formula, symmetry, system, method, minimum optical phonon frequency ω_min at the Γ point (imaginary modes negative) [cm⁻¹]
In2Ga2AsP2Sb, P2, at 0.5 GPa, SevenNet-l3i5 (machine-learned potential), 64.17
GePTe3, R-3, -, vdW-DF3-opt2, 51.83